Calculated properties

[r2SCAN] low-density a-InGaZnO4 (ρ = 5.53 g/cm³), O atom (bonded to 3 In; to 4 In without the defect; 2.37 Å from the defect) at an O vacancy holding two H (charge +2; as one H on metal and a hydroxyl; the missing O was bonded to 3 In and 1 Ga; nearest metals Ga at 1.9 Å, In at 2.3 Å, In at 2.4 Å, In at 2.6 Å and In at 3.5 Å) (remark: such values missed their lab check; a learned potential made the glass; includes a lasting rearrangement of the glass; the sign means little, as η is near 1): quadrupole coupling C_Q of ¹⁷O = 4.74 MHz, field-gradient asymmetry η = 0.97